DFT results

tetragonal strontium copper germanide SrCu2Ge2 in I4/mmm, tetragonal by phonons alone in r²SCAN, at 300 K => mean free path of electrons at 300 K in r2SCAN 12.0 nm
orthorhombic CaLaSi2H2 in Amm2, orthorhombic by phonons alone in r²SCAN, at 300 K => mean free path of electrons at 300 K in r2SCAN 7.3 nm